PBE+D3(BJ) gives In2B4N3P3 (space group Amm2) (P = 4 GPa) a longest In bond length in the first coordination shell of 2.217 Å and a volumetric change of -9.173 %.
DFT-PBEsol gives In2NP (space group Pmc21) (+1% [100] uniaxial strain) a longest In bond length in the first coordination shell of 2.227 Å and a mean transverse strain ε_trans of -0.294 %.
DFT-PBEsol predicts that In2GeSiO7 (space group Cm) (biaxially strained by +1.2% in the (001) plane) has a longest In bond length in the first coordination shell of 2.268 Å and an ε⊥ (normal to the (001) plane) of -1.246 %.
DFT-PBE predicts that In3AlP2As2 (space group Pmm2) (biaxially strained by -3% in the (001) plane) has a longest In bond length in the first coordination shell of 2.629 Å and an ε⊥ (normal to the (001) plane) of 3.057 %.
PBE+D3(BJ) gives In3Se2S (space group Cm) (biaxially strained by +3% in the (001) plane) a longest In bond length in the first coordination shell of 2.803 Å and an ε⊥ (normal to the (001) plane) of -2.480 %.
DFT-PBE predicts that Pt3In3Sn2 (space group Pmm2) (biaxially strained by -1% in the (100) plane) (remark: doubtful: the k-mesh, or the interpolation on it, may be too coarse) has a longest In bond length in the first coordination shell of 3.202 Å and an ε⊥ (normal to the (100) plane) of 1.242 %.
DFT-PBE gives In2GaAl4P7 (space group Imm2) (biaxially strained by -0.5% in the (001) plane) a longest In bond length in the first coordination shell of 2.560 Å and an ε⊥ (normal to the (001) plane) of 0.486 %.
DFT-PBEsol predicts that InGa2Al2N5 (space group Cm) (+0.8% uniaxial strain along [001]) has a longest In bond length in the first coordination shell of 2.143 Å and a mean transverse strain ε_trans of -0.284 %.
DFT-r2SCAN predicts that ordered Sc0.75In0.25N (space group P21/m) (+0.75% [100] uniaxial strain) has a longest In bond length in the first coordination shell of 2.356 Å and a mean transverse strain ε_trans of -0.155 %.
DFT-PBEsol predicts that InGaAsSb (space group Pmm2) (-0.75% [010] uniaxial strain) has a longest In bond length in the first coordination shell of 2.775 Å and a mean transverse strain ε_trans of 0.196 %.
DFT-PBE predicts that YIn2Ga9N12 (space group P1) (biaxially strained by +3% in the (010) plane) has a longest In bond length in the first coordination shell of 2.225 Å and an ε⊥ (normal to the (010) plane) of -2.106 %.
DFT-r2SCAN predicts that Cu2In3 (space group C2/m) (P = 7.5 GPa) has a longest In bond length in the first coordination shell of 2.698 Å and a volumetric change of -8.711 %.
DFT-r2SCAN predicts that ordered In0.25Ga0.75Sb (space group Amm2) has a longest In bond length in the first coordination shell of 2.791 Å.
DFT-r2SCAN predicts that ordered In0.75Al0.25N (space group Pm) (-1% [100] uniaxial strain) has a longest In bond length in the first coordination shell of 2.226 Å and a mean transverse strain ε_trans of 0.263 %.
DFT-r2SCAN predicts that ordered Al0.5In0.5N (space group Cm) (biaxially strained by +1.5% in the (001) plane) has a longest In bond length in the first coordination shell of 2.191 Å.
DFT-PBEsol gives ordered In0.5Al1.5O3 (space group Cm) (biaxially strained by +1.6% in the (001) plane) a longest In bond length in the first coordination shell of 2.053 Å and an ε⊥ (normal to the (001) plane) of -1.444 %.
DFT-PBEsol gives In3AsSb2 (space group Imm2) (biaxially strained by +0.75% in the (001) plane) a longest In bond length in the first coordination shell of 2.831 Å and an ε⊥ (normal to the (001) plane) of -0.862 %.
DFT-PBE predicts that CuInTe2 (space group C2/m) (+1% biaxial strain in the (100) plane) has a longest In bond length in the first coordination shell of 3.112 Å and an ε⊥ (normal to the (100) plane) of -1.007 %.
DFT-r2SCAN gives InGaS3 (space group C2/m) (biaxially strained by -0.5% in the (001) plane) a longest In bond length in the first coordination shell of 2.822 Å and an ε⊥ (normal to the (001) plane) of 0.267 %.
DFT-r2SCAN predicts that In4BP5 (space group Cm) (biaxially strained by +2% in the (001) plane) has a longest In bond length in the first coordination shell of 2.625 Å and an ε⊥ (normal to the (001) plane) of -1.505 %.
DFT-PBE gives Sc3InAlN5 (space group Imm2) a longest In bond length in the first coordination shell of 2.317 Å.
DFT-PBE predicts that YInSc2Al2N6 (space group C2) (+0.8% uniaxial strain along [010]) has a longest In bond length in the first coordination shell of 2.405 Å and a mean transverse strain ε_trans of -0.191 %.
DFT-r2SCAN predicts that Au4CuIn2Sn (space group Pmm2) (at 8 GPa) has a longest In bond length in the first coordination shell of 3.628 Å and a volumetric change of -7.592 %.
DFT-PBEsol predicts that GaIn2As3 (space group Cmcm) has a longest In bond length in the first coordination shell of 2.849 Å.
DFT-PBEsol gives ordered InP0.75As0.25 (space group Cm) (biaxially strained by -1% in the (010) plane) a longest In bond length in the first coordination shell of 2.611 Å and an ε⊥ (normal to the (010) plane) of 0.738 %.
DFT-PBE predicts that CdHgIn2Al2O8 (space group Pm) (biaxially strained by -0.8% in the (001) plane) has a longest In bond length in the first coordination shell of 2.241 Å and an ε⊥ (normal to the (001) plane) of 0.673 %.
DFT-PBEsol predicts that Cu2InAlO4 (space group Imm2) has a longest In bond length in the first coordination shell of 2.193 Å.
DFT-PBE gives TiInN2 (space group C2/m) (+1% uniaxial strain along [010]) a longest In bond length in the first coordination shell of 2.385 Å and a mean transverse strain ε_trans of -0.293 %.
DFT-PBEsol predicts that orthorhombic InS (space group Pnnm) (P = 2 GPa) has a longest In bond length in the first coordination shell of 2.743 Å and a volumetric change of -5.982 %.
DFT-PBE predicts that In2GaAlAs4 (space group Pmm2) has a longest In bond length in the first coordination shell of 2.657 Å.
DFT-PBE predicts that ScIn2GaN4 (space group Cmmm) (biaxially strained by -1.2% in the (001) plane) has a longest In bond length in the first coordination shell of 2.328 Å and an ε⊥ (normal to the (001) plane) of 1.115 %.
DFT-PBEsol predicts that Cu3In5Sn3Sb (space group Amm2) has a longest In bond length in the first coordination shell of 3.552 Å.